- hexagonal VN (vanadium nitride) (P-6m2, No. 187), point defect Be_V, rich limits set by the pure elements or spontaneous vacancies, ignoring other compounds: optB86b-vdW on r²SCAN geometries (remark: not checked against measurements; a structure wasn't relaxed in its final electronic state) solution energy of Be under V-rich conditions, relative to bulk Be 3.51 eV, solution energy of Be under N-rich conditions, relative to bulk Be 0.77 eV
- reaction Ru(CH2CHCHCH2)(PhEt)* → Ru(cyclo[C(CHCH3)CHCHCHCHCH])(CH2CHCHCH2)* + H* on Ru(0001) precovered with 0.6 PhEt per nm², 1.59 nm² cell, PhEt: ethylbenzene: rev-vdW-DF2 (remark: this method missed its lab check on clean surfaces' barriers; the barrier may be far too high, as the path may not begin at the reactant's lowest pose) E_TS(covered) − E_TS(clean), both relative to the gas phase 0.39 eV
- adsorbed Ag monomer on ML 1T-HfSe2: rev-vdW-DF2 (remark: the same calculation in r2SCAN+rVV10 missed its lab check on metal adatoms) adsorption energy relative to the free atom (negative = bound) -1.354 eV
- amorphous 2:3:1 indium-gallium-zinc oxide, O atom (bonded to 3 In; 3.86 Å from the defect) at an O vacancy holding two H (charge 0; as two H on metals; the missing O was bonded to 1 In and 2 Ga; nearest metals Ga at 2.0 Å, In at 2.1 Å, Ga at 2.5 Å, In at 3.0 Å and Ga at 3.4 Å): r²SCAN (remark: not checked against measurements; a learned potential made the glass; with the core hole its sign may differ) O 1s BE shift (initial state only) vs. mean O BE of the defect-free film -0.39 eV, initial-state contribution to the O 1s binding energy shift, referenced to the same atom with no defect present 0.02 eV
- GaAs (F-43m), Al on Ga's site at the As core of the 90° Shockley partial, Burgers vector 1/6⟨112⟩, line along ⟨110⟩, glide plane (111), core structure: glide set, with the double-period reconstruction, one defect per 16.0 Å of line: r²SCAN (remark: this method missed its lab check in Si; only the best place tried, as it's hardly bound or is repelled) segregation energy to the dislocation for charge state 0, sign chosen so that positive means attraction 0.02 eV
- α-cristobalite SiO2(101) surface with a single-silanol density of 4.9 nm⁻², reaction O-Si(OEt)3* + O3 → O-Si(OEt)2(OCHMe-OOOH)* (oxidant's insertion; following O-H* + Si(OEt)4 → O-Si(OEt)3* + EtOH; the grafted Si is bonded to one O of the surface), 1.63 nm² cell: r²SCAN+rVV10 q_B(reacting C, TS) 0.51 e, q_B(reacting H, TS) 0.32 e
- amorphous 1:2:1 indium-gallium-zinc oxide, Ga atom (bonded to 4 O; to 5 O without the defect; 2.51 Å from the defect) at an O vacancy holding one H (charge -1; as H on metal; the missing O was bonded to 2 In, 1 Ga and 1 Zn; nearest metals Zn at 1.9 Å, In at 2.3 Å, In at 2.3 Å, Ga at 2.5 Å and In at 3.4 Å): HSE06 on r²SCAN geometries (remark: such values missed their lab check; a learned potential made the glass; it may ionize in a larger cell; metals trap two of the electrons, and in HSE06 such forms are almost never as stable as charge +1) gallium-71 quadrupolar coupling C_Q 11.3 MHz
- AlN(10-10) surface with each top-layer Al capped by one OH and each top-layer N by one H, loss peak (mostly the O-H stretch of weakly hydrogen-bonded OH bonded to Al) in the infrared difference spectrum (after less before, reacting groups only, field normal to the surface, 20 cm-1 line width) of the step O-H* + Hf(NMe2)4 → O-Hf(NMe2)3* + HNMe2, 0.9 nm² cell: r²SCAN+rVV10 (remark: not checked against measurements; noisy force constants; the product may have lower forms) decrease in IR intensity per cell (single-line equivalent, matched by peak height) 42 km/mol